Calculated properties

| Crystal | Method | Shortest bond from adsorbate O to surface Mo [Å] | Shortest bond from adsorbate C to surface Mo [Å] | O-C bond length within the adsorbate [Å] | Longest C-C bond length within the adsorbate [Å] |
|---|---|---|---|---|---|
| cyclic CCHCHCH(O)CHCH adsorbed on the Mo(110) surface | rev-vdW-DF2 | 2.09 | 2.19 | 1.50 | 1.52 |